formula & symmetry & functional & result \\
\hline
monoclinic ScTi$_5$N$_3$ (100) & C2/m & r2SCAN meta-GGA & WF 3.08 eV \\
rhombohedral CaMgSn$_2$N$_4$ & R-3m & r²SCAN+rVV10 & mass density 6.17 g/cm3; decomposition energy (negative if stable) 34 meV atom⁻¹; cohesive energy E$_c$ 4.36 eV atom⁻¹ \\